1. RhPd$_{2}$In$_{3}$ [P4/mmm]: r2SCAN ⟨q$_{Bader}$⟩(Rh) -0.70 e, ⟨q$_{Bader}$⟩(Pd) -0.61 e, ⟨q$_{Bader}$⟩(In) 0.64 e
2. Sr$_{2}$Ag$_{5}$Ga$_{2}$ [P4/mmm]: r2SCAN N_4d(E$_{F}$) of Sr in states/(eV·Sr atom) 0.51, N_4d(E$_{F}$) of Ag in states/(eV·Ag atom) 0.046, N_4s(E$_{F}$) of Ga in states/(eV·Ga atom) 0.066, N_4p(E$_{F}$) of Ga in states/(eV·Ga atom) 0.63
3. CsRb2UCl6 [#14]: HSE06 max. abs. magnetic moment per U atom (within atomic spheres) 2.72 μ_B
4. CsAcPtO$_{3}$ [C2/m]: r2SCAN+SOC VB spin splitting 0.00 meV, linear-in-k valence-band spin-splitting parameter 0.00 eV Å, spin-orbit-induced spin splitting in the conduction band 0.00 meV, conduction band spin splitting parameter α$_{c}$ 0.00 eV Å
5. KLiCeBr5 [C2/c]: r2SCAN+U ⟨q$_{Bader}$⟩(K) 0.88 e, ⟨q$_{Bader}$⟩(Li) 0.90 e, ⟨q$_{Bader}$⟩(Ce) 2.01 e, ⟨q$_{Bader}$⟩(Br) -0.76 e
6. Zr3Cu2Zn [P4/mmm]: r2SCAN NN Zr–Cu separation 2.80 angstrom, NN Zr–Zn separation 2.87 angstrom
7. CaNi$_{4}$Cu [P$\bar{6}$m2]: r2SCAN calculated electronic band gap 0.00 eV
8. CsK$_{2}$Br$_{3}$ [P$\bar{3}$m1]: r2SCAN+rVV10 mean atomic volume 38.6 Å³/atom
9. Ga [Cmcm]: r2SCAN ε$_{2}$^inter(0.5 eV) 20, ε$_{2}$^inter(0.75 eV) 33, ε$_{2}$^inter(1 eV) 56, ε$_{2}$^inter(1.25 eV) 41, ε$_{2}$^inter(1.5 eV) 40, ε$_{2}$^inter(2 eV) 44
10. YbMgTl$_{2}$ [Fm$\bar{3}$m]: r2SCAN calculated fundamental gap including spin–orbit effects 0.00 eV
11. La$_{6}$Mg$_{23}$S [Fm$\bar{3}$m]: r2SCAN La 5d orbital occupancy per atom 2.8, occupied La 5d band centre relative to E$_{F}$ -1.31 eV, La 4f orbital occupancy per atom 0.1, occupied La 4f band centre relative to E$_{F}$ -1.08 eV, S 3p orbital occupancy per atom 4.5, occupied S 3p band centre relative to E$_{F}$ -4.36 eV
12. YbI$_{2}$ [P$\bar{3}$m1]: r2SCAN+rVV10 stiffness matrix element C$_{11}$ 35.9 GPa, stiffness matrix element C$_{12}$ 8.3 GPa, stiffness matrix element C$_{13}$ 7.6 GPa, stiffness matrix element C$_{33}$ 21.3 GPa, stiffness matrix element C$_{44}$ 6.6 GPa, stiffness matrix element C$_{14}$ -2.8 GPa
13. Fr$_{3}$KPo$_{2}$ [P$\bar{4}$m2]: r2SCAN+rVV10 shifted to the HSE06 gap refractive index at 589 nm (E ⊥ c) 2.31, index of refraction along c at a wavelength of 589 nm 2.32
14. InP$_{3}$ [R$\bar{3}$m]: r2SCAN optical absorption per unit volume of a small spherical particle in water between 400 and 700 nm 8.6 μm²/μm³, optical absorption per unit volume of a small spherical particle in water between 700 and 1350 nm 1.1 μm²/μm³
15. VPd$_{3}$Au$_{2}$ [C2/m]: r2SCAN mean atomic volume 15.7 Å³/atom
16. NiW$_{3}$(PO$_{4}$)$_{6}$ [P1]: r2SCAN+U mean atomic volume 13.6 Å³/atom